alpha-GeTe (R3m), C on Te's site | r2SCAN+rVV10 | Bader charge of the C atom (defect charge -2) -1.47 e
YAG (Y3Al5O12), C_O | r2SCAN (remark: this charge state isn't settled) | Bader charge of the C atom (defect charge +4) 1.01 e | Bader charge of the C atom (defect charge +3) 0.28 e | Bader charge of the C atom (defect charge +2) -0.57 e | Bader charge of the C atom (defect charge +1) -1.03 e | Bader charge of the C atom (defect charge -1) -2.08 e | Bader charge of the C atom (defect charge -2) -2.58 e
cubic SrTiO3 (Pm-3m), C on O's site | r2SCAN | Bader charge of the C atom (defect charge +4) 1.09 e | Bader charge of the C atom (defect charge -2) -1.65 e
alpha-Si3N4 (No. 159), C_N, Wyckoff 2a site, 3-fold coordinated by Si, mean neighbour distance 1.73 Å | r2SCAN | Bader charge of the C atom (defect charge +1) -1.87 e | Bader charge of the C atom (defect charge 0) -2.37 e | Bader charge of the C atom (defect charge -1) -2.93 e
ordered Sc0.125Al0.875N (No. 8), C_N, ordered alloy, Wyckoff position 4b coordinated by 3 Al and 1 Sc atoms at 1.91 Å on average | r2SCAN | Bader charge of the C atom (defect charge +5) 0.41 e | Bader charge of the C atom (defect charge +4) -0.22 e | Bader charge of the C atom (defect charge +3) -0.80 e | Bader charge of the C atom (defect charge 0) -2.29 e | Bader charge of the C atom (defect charge -1) -2.81 e
cubic ZnTe, C_i | r2SCAN+rVV10 | Bader charge of the C atom (defect charge +1) -0.99 e | Bader charge of the C atom (defect charge -1) -1.07 e | Bader charge of the C atom (defect charge -2) -1.28 e
HfO2 (Pca21), C on O's site, on the 4a site with 4 Hf + 3 O neighbours at a mean 2.33 Å | r2SCAN (remark: this charge state isn't settled) | Bader charge of the C atom (defect charge +6) 2.09 e | Bader charge of the C atom (defect charge +4) 0.98 e | Bader charge of the C atom (defect charge +3) 0.48 e | Bader charge of the C atom (defect charge +1) -0.62 e | Bader charge of the C atom (defect charge -1) -1.57 e | Bader charge of the C atom (defect charge -2) -1.90 e
pristine mixed-dimer-terminated InP(001)-2×4, neutral C atom on P's site, in-plane supercell area 2.77 nm² | r2SCAN+rVV10 (remark: a carrier lies partly on the slab's underside; includes a rearrangement of the surface) | Bader charge of the C atom (in the top atomic layer) -1.09 e
C on N's site in a stack of monoclinic HfO2(010) between TiN(001) electrodes, in the interfacial atomic layer of the electrode at interface 1, 5 Ti nearest neighbours, areal density 9.4×10¹³ cm⁻² | HSE06 (remark: one site in one model) | Bader charge of the C atom -1.84 e
C in place of O in the W(001)/Hf0.5Zr0.5O2 (orthorhombic)/W(001) heterostructure, electrode plane in contact with the oxide, interface 1, first shell of 2 Hf + 1 W, defect coverage 7.5×10¹³ cm⁻² | HSE06 (remark: one site in one model; the defect moves or rebonds away from this site) | Bader charge of the C atom -1.80 e
bare GaN (10-10) slab subjected to +3.0% in-plane strain, neutral C atom on N's site, in-plane supercell area 1.40 nm² | r2SCAN+rVV10 | Bader charge of the C atom (in the top atomic layer) -1.25 e | Bader charge of the C atom (in the second atomic layer) -1.57 e | Bader charge of the C atom (in the third atomic layer) -1.45 e | Bader charge of the C atom (in the fourth atomic layer) -1.63 e | Bader charge of the C atom (in the sixth atomic layer) -1.46 e
InSb-I, C_i | r2SCAN+rVV10 | Bader charge of the C atom (defect charge +1) -1.21 e